monoclinic hafnium(IV) oxide, N_{O}-Vac_{O} associate, O sites: CN = 4 to Hf, d_avg = 2.20 Å, and CN = 3 to Hf, d_avg = 2.08 Å, M = 0 μB (q = +1), 1 μB (q = 0) by DFT-HSE06 (remark: such energies were too low in their lab check) → vertical emission energy for radiative capture of an electron by the defect in charge state +1 0.51 eV, E_abs for electron photoemission to the conduction band from q = 0 (vertical) 2.86 eV
α-Al2O3 (R-3c), Bi on Al's site, net spin 0 μB at charge +2 and 1 μB at charge +1 by HISS (remark: such values missed their lab check) → vertical emission energy for radiative capture of an electron by the defect in charge state +2 4.51 eV, E_abs for electron photoemission to the conduction band from q = +1 (vertical) 7.77 eV, classical (Franck-Condon) emission energy for radiative hole capture at charge +1 1.67 eV, vertical photoionisation energy for hole release from charge state +2 4.94 eV
zinc-blende gallium monophosphide (F-43m), point defect P_{Ga}, spin magnetic moments of 1 and 0 μB in charge states +1 and 0, respectively by DFT-HSE06 (remark: such energies were too low in their lab check) → vertical emission energy for radiative capture of an electron by the defect in charge state +1 0.66 eV, vertical photoionisation energy for hole release from charge state +1 1.59 eV
zinc-blende ZnS, point defect Pb_{Zn}, spin magnetic moments of 1 and 0 μB in charge states +1 and 0, respectively by DFT-HSE06 (remark: such energies were too low in their lab check) → vertical emission energy for radiative capture of an electron by the defect in charge state +1 1.78 eV, E_abs for electron photoemission to the conduction band from q = 0 (vertical) 2.65 eV, classical (Franck-Condon) emission energy for radiative hole capture at charge 0 0.73 eV, vertical photoionisation energy for hole release from charge state +1 1.60 eV
diamond cubic elemental silicon, Te_{Si}-C_{i} associate, spin magnetic moments of 0 and 1 μB in charge states +2 and +1, respectively by DFT-r2SCAN (remark: such energies were too low in their lab check) → vertical emission energy for radiative capture of an electron by the defect in charge state +2 0.40 eV, vertical photoionisation energy for hole release from charge state +2 0.37 eV
diamond-cubic Ge (Fd-3m), As on Ge's site next to a vacancy of Ge, net spin 1 μB at charge -2 and 0 μB at charge -3 by DFT-HSE06 (remark: less sure for a partly filled level; such energies were too low in their lab check) → vertical emission energy for radiative capture of an electron by the defect in charge state -2 0.15 eV, E_abs for electron photoemission to the conduction band from q = -3 (vertical) 0.25 eV, classical (Franck-Condon) emission energy for radiative hole capture at charge -3 0.54 eV, vertical photoionisation energy for hole release from charge state -2 0.64 eV
ordered Hf0.5Zr0.5O2 (Pc), Si_{Hf}-Vac_{O} associate, O site, 2 Hf + 1 Zr neighbours at a mean 2.11 Å, net moment 0 μB at charge +2 and 1 μB at charge +1 by HISS (remark: one charge is never the lowest (negative U); such values missed their lab check) → vertical emission energy for radiative capture of an electron by the defect in charge state +2 0.35 eV, E_abs for electron photoemission to the conduction band from q = +1 (vertical) 3.01 eV
4H-carborundum, Ti_{Si}-Vac_{Si} associate, one Si(h) and one Si(k) site, total magnetic moment 2 μB in charge state 0 and 3 μB in charge state -1, metastable configuration for charge 0 by DFT-HSE06 (remark: the same atoms are lower as another defect; may be a broken-symmetry spin state; the spin is unsure; the pair isn't bound at some charges; such energies were too low in their lab check) → vertical emission energy for radiative capture of an electron by the defect in charge state 0 1.88 eV, E_abs for electron photoemission to the conduction band from q = -1 (vertical) 2.37 eV, classical (Franck-Condon) emission energy for radiative hole capture at charge -1 0.77 eV, vertical photoionisation energy for hole release from charge state 0 1.26 eV
A-type lanthanum sesquioxide, point defect N_{O}, spin magnetic moments of 0 and 1 μB in charge states +1 and 0, respectively, metastable in charge state 0 by DFT-HSE06 (remark: one charge is never the lowest (negative U); the host also self-traps holes; such energies were too low in their lab check) → classical (Franck-Condon) emission energy for radiative hole capture at charge 0 3.22 eV
β-gallium sesquioxide, vanadium on the gallium site, Ga site type: 6 × O at mean 2.00 Å, spin polarization 0 μB at q = +2 and 1 μB at q = +1, metastable minimum used for q = +2 by HISS (remark: such values missed their lab check) → vertical emission energy for radiative capture of an electron by the defect in charge state +2 2.83 eV
InGaZnO4 (P2/m), N on O's site next to Zn on Ga's site, with its cations ordered, on the O site with 2 Ga + 2 Zn neighbours at a mean 1.99 Å, net spin 2 μB at charge 0 and 1 μB at charge -1, in a metastable form at charge -1 by HISS (remark: one charge is never the lowest (negative U); the pair isn't bound at some charges; such values missed their lab check) → vertical emission energy for radiative capture of an electron by the defect in charge state 0 1.19 eV, E_abs for electron photoemission to the conduction band from q = -1 (vertical) 3.22 eV, classical (Franck-Condon) emission energy for radiative hole capture at charge -1 0.82 eV, vertical photoionisation energy for hole release from charge state 0 2.86 eV
beta-trisilicon tetranitride, O_{N}-Vac_{N} associate, at N sites with 3 Si neighbors (average 1.73 Å) and 3 Si neighbors (average 1.74 Å), spin moment 0 μB in the 0 charge state and 1 μB in the -1 charge state, with the -1 charge state in a metastable structure by HISS (remark: such values missed their lab check) → vertical emission energy for radiative capture of an electron by the defect in charge state 0 0.49 eV, E_abs for electron photoemission to the conduction band from q = -1 (vertical) 2.56 eV, classical (Franck-Condon) emission energy for radiative hole capture at charge -1 4.07 eV, vertical photoionisation energy for hole release from charge state 0 6.13 eV